DFT results

1. bare (110)-oriented tungsten surface, F atom (bonded to C; one of 3 alike) of intact adsorbed CF3COOH, coverage 0.88 × 10¹⁴ cm⁻²: r2SCAN+rVV10 bond distance R(F–C) 1.34 Å, z − z(top heavy atom of the adsorbate-free surface) 3.6 Å